Calculated properties

AlN(0001) with 3/4 ML NH₂ and 1/4 ML NH₃ on the top-layer Al atoms, reaction N-H* + Hf(OtBu)4 → N-Hf(OtBu)3* + tBuOH (Hf(OtBu)4 = tetrakis(tert-butoxo)hafnium), supercell area of 1.00 nm² by HSE06-D3(BJ)//r2SCAN+rVV10 (remark: not checked against measurements; the polar slab has an unscreened field) → ΔE_rxn (separated reactants → adsorbed products) 0.01 eV, ΔE, separated reactants → separated products 0.21 eV, reaction energy between isolated reactants and isolated products, surface annealed -1.36 eV, energy required to desorb the gaseous product 0.20 eV
chlorine transfer from adsorbed bis(cyclopentadienyl)scandium chloride to adsorbed Al(CH₃)₂Cl giving surface-bound ScCp2 and Al(CH₃)₂Cl₂ on Al₃Sc(111) terminated by aluminum and scandium by RPBE//rev-vdW-DF2 (remark: this method puts whole depositions too far uphill) → reaction energy relative to isolated adsorbed species, without coadsorbate interactions 0.71 eV
SiF₃_ads → SiF₂_ads + F_ads on silicon-terminated tetragonal WSi₂(112) by r2SCAN+rVV10//rev-vdW-DF2 (remark: not checked against measurements) → reaction energy relative to isolated adsorbed species, without coadsorbate interactions -0.14 eV
pristine TiN(100), reaction [C5H7O2]* + Mo(NtBu)2(NMe2)2 → NMe2* + [C5H7O2]Mo(NtBu)2(NMe2)* (Mo(NtBu)2(NMe2)2 = bis(tert-butylimido)bis(dimethylamido)molybdenum) at a full inhibitor layer of acetylacetone (enol) (bound by Hacac → C5H7O2* + ½ H2; 3.4 per nm²), less one molecule per cell,, supercell area of 1.78 nm² by rev-vdW-DF2//r2SCAN+rVV10 (remark: not checked against measurements; other bonds change too) → ΔE_rxn (separated reactants → adsorbed products) 0.73 eV